Calculated properties

At the RPBE level, a (011̄1)-oriented SrGe₂ surface in P3̄m1 shows a DFT (RPBE) adsorption energy for H* of -0.11 eV, a DFT (RPBE) adsorption energy for N* of 0.45 eV and a RPBE adsorption energy of H relative to that of N of -0.56 eV.
At the RPBE level, the (110) surface of ZrCu2Zn in Fm-3m shows a DFT (RPBE) adsorption energy for H* of -0.782 eV, a CO adsorption energy (RPBE) of -2.10 eV and an energy of adsorption of H minus that of CO using the Hammer–Hansen–Nørskov revised PBE (RPBE) functional of 1.32 eV.
At the RPBE level, Sr₃Rh₂Sn₇ in Cmmm (remark: +0.21 eV on another face) shows a DFT (RPBE) adsorption energy for H* of -0.21 eV.
At the RPBE level, the (11-20) surface of Ho2In in P63/mmc shows a DFT (RPBE) adsorption energy for H* of -1.07 eV.
At the RPBE level, a (115)-oriented Mn₄Ni₁₅Pd surface in P4/mmm (slab: large) shows a DFT (RPBE) adsorption energy for H* of -0.49 eV, a CO adsorption energy (RPBE) of -1.613 eV and an energy of adsorption of H minus that of CO using the Hammer–Hansen–Nørskov revised PBE (RPBE) functional of 1.12 eV.
At the RPBE level, a (112̄0)-oriented Y₆MnBi₂ surface in P6̄2m shows a DFT (RPBE) adsorption energy for H* of -0.94 eV, a CH₃ adsorption energy (RPBE) of -0.01 eV and an energy of adsorption of H minus that of CH₃ using the Hammer–Hansen–Nørskov revised PBE (RPBE) functional of -0.93 eV.
According to RPBE, a (010)-oriented TbSnGe surface in Cmcm has a DFT (RPBE) adsorption energy for H* of -0.09 eV, a NH₂ adsorption energy (RPBE) of -0.86 eV and an energy of adsorption of H minus that of NH₂ using the Hammer–Hansen–Nørskov revised PBE (RPBE) functional of 0.76 eV.
According to RPBE, a (130)-oriented HfTi₂C surface in Cmmm has a DFT (RPBE) adsorption energy for H* of -1.15 eV.
According to RPBE, a (001)-oriented ZrCuSiAs surface in P4/nmm has a DFT (RPBE) adsorption energy for H* of -0.40 eV, a DFT (RPBE) adsorption energy for S* of -1.49 eV and a RPBE adsorption energy of H relative to that of S of 1.10 eV.
According to RPBE, a (100)-oriented ordered Hf₀.₂₅Zr₀.₇₅N surface in Pm3̄m (slab: large) has a DFT (RPBE) adsorption energy for H* of -0.25 eV.
At the RPBE level, a (001)-oriented YPd₅Sb surface in P4/mmm shows a DFT (RPBE) adsorption energy for H* of -0.37 eV, a DFT (RPBE) adsorption energy for S* of -1.271 eV and a RPBE adsorption energy of H relative to that of S of 0.90 eV.
At the RPBE level, a (011̄2)-oriented CaTiO₃ surface in R3̄ shows a DFT (RPBE) adsorption energy for H* of 0.89 eV.
At the RPBE level, a (110)-oriented SrV₃O₆ surface in Immm (remark: relaxed again to an a axis 7% longer than its try's) shows a DFT (RPBE) adsorption energy for H* of 0.30 eV.
According to RPBE, a (201̄)-oriented V₅Te₄ surface in C2/m has a DFT (RPBE) adsorption energy for H* of 0.56 eV.
According to RPBE, a (010)-oriented Pd₁₃Te₂ surface in P1̄ has a DFT (RPBE) adsorption energy for H* of -0.45 eV, an OOH adsorption energy (RPBE) of 3.87 eV and an energy of adsorption of H minus that of OOH using the Hammer–Hansen–Nørskov revised PBE (RPBE) functional of -4.32 eV.
According to RPBE, a (011)-oriented MnP-type PtSi surface has a DFT (RPBE) adsorption energy for H* of -0.61 eV, a DFT (RPBE) adsorption energy for O* of -0.25 eV and a RPBE adsorption energy of H relative to that of O of -0.36 eV.
According to RPBE, a (110)-oriented Pt2Mo-type MoNi₂ surface has a DFT (RPBE) adsorption energy for H* of -0.56 eV, a DFT (RPBE) adsorption energy for S* of -2.124 eV and a RPBE adsorption energy of H relative to that of S of 1.57 eV.
According to RPBE, a (001)-oriented Mn₄Co₅Ga surface in P4/mmm has a DFT (RPBE) adsorption energy for H* of -0.36 eV, a DFT (RPBE) adsorption energy for N* of -0.72 eV and a RPBE adsorption energy of H relative to that of N of 0.37 eV.
According to RPBE, a (110)-oriented MgTe surface in F4̄3m has a DFT (RPBE) adsorption energy for H* of 1.74 eV.
According to RPBE, NiAs-type PtSb in P63/mmc has a DFT (RPBE) adsorption energy for H* of -0.03 eV.
At the RPBE level, Li2CdSnSe4 in Pna21 (remark: relaxed again to a volume 10% larger than its try's) shows a DFT (RPBE) adsorption energy for H* of 0.76 eV.
At the RPBE level, the (201) surface of W2Ga5 in P4/mbm shows a DFT (RPBE) adsorption energy for H* of -0.32 eV, an OH adsorption energy (RPBE) of -0.58 eV and an energy of adsorption of H minus that of OH using the Hammer–Hansen–Nørskov revised PBE (RPBE) functional of 0.27 eV.
At the RPBE level, a (110)-oriented CuAl2-type FeGe₂ surface shows a DFT (RPBE) adsorption energy for H* of -0.147 eV.
According to RPBE, the (10-12) surface of HoCuGe in P63mc has a DFT (RPBE) adsorption energy for H* of -0.90 eV, a DFT (RPBE) adsorption energy for S* of -2.82 eV and a RPBE adsorption energy of H relative to that of S of 1.91 eV.
According to RPBE, the (010) surface of MnCo6Al5 in Cmmm has a DFT (RPBE) adsorption energy for H* of -0.54 eV, a CH₃ adsorption energy (RPBE) of 0.72 eV and an energy of adsorption of H minus that of CH₃ using the Hammer–Hansen–Nørskov revised PBE (RPBE) functional of -1.26 eV.
According to RPBE, a (101)-oriented Ruddlesden-Popper Sr₃Fe₂O₆ surface has a DFT (RPBE) adsorption energy for H* of -0.69 eV.
At the RPBE level, a (114)-oriented TaNi₃Pt₄ surface in I4/mmm shows a DFT (RPBE) adsorption energy for H* of -0.36 eV, a DFT (RPBE) adsorption energy for S* of -1.70 eV and a RPBE adsorption energy of H relative to that of S of 1.35 eV.
According to RPBE, a (111)-oriented TaW₃B₄ surface in Pmm2 has a DFT (RPBE) adsorption energy for H* of -0.147 eV.
According to RPBE, a (102)-oriented MnCoAl₂ surface in P4/mmm has a DFT (RPBE) adsorption energy for H* of -0.51 eV, a DFT (RPBE) adsorption energy for S* of -1.84 eV and a RPBE adsorption energy of H relative to that of S of 1.33 eV.
According to RPBE, the (010) surface of V3CSe in Cmcm has a DFT (RPBE) adsorption energy for H* of -0.73 eV.
At the RPBE level, the (110) surface of Heusler Cu2HfAl in Fm-3m shows a DFT (RPBE) adsorption energy for H* of -0.77 eV, a DFT (RPBE) adsorption energy for N* of -2.14 eV and a RPBE adsorption energy of H relative to that of N of 1.37 eV.
At the RPBE level, the (11-22) surface of NiAs-type CuSn in P63/mmc (slab: large) shows a DFT (RPBE) adsorption energy for H* of 0.26 eV.